With rev-vdW-DF2//r²SCAN+rVV10, we obtain for the reaction Si-H* + FeCp2 → Si-Fe(C5H5)* + CpH (ligand exchange on a hydrogen-ended surface) on H-terminated Si(100)-(2×1) with one H per dimer atom (1.18 nm² surface cell) (remark: not checked against measurements; a spin crossing wasn't calculated) a barrier height referenced to the adsorbed state of 1.95 eV, a transition state energy with respect to the isolated reactants of 1.44 eV and a reverse reaction barrier measured from an intermediate of 0.17 eV.
Calculations on the Sn–Cu complex (Sn<sub>Hf</sub>–Cu<sub>i</sub>) in monoclinic HfO<sub>2</sub> in #14 (charge 0, spin 1/2, about C1 symmetry, nucleus: Cu with 3 O at 1.97 to 2.03 Å, 1 Sn at 2.45 Å and 2 Hf at 2.75 Å, part of the defect, 2.45 Å from the atom with the most spin) with hybrid DFT (HSE06) (remark: not checked against measurements; this charge is never the stable one) yield a C<sub>Q</sub>(⁶³Cu) of -32.7 MHz and an asymmetry parameter η of 0.71.